HSE06 on r2SCAN geometries predicts that an O atom (bonded to 4 In; 3.50 Å from the defect) at an O vacancy holding two H (charge +2; as one H on metal and a hydroxyl; the missing O was bonded to 1 In and 2 Zn; nearest metals Zn at 1.9 Å, Zn at 2.0 Å, In at 2.1 Å, In at 3.3 Å and Ga at 3.4 Å) in amorphous mixed oxide of indium, gallium and zinc in the atomic proportions 3:1:2 (remark: such values missed their lab check; a learned potential made the glass) has a ¹⁷O quadrupolar coupling constant C_Q of 4.71 MHz.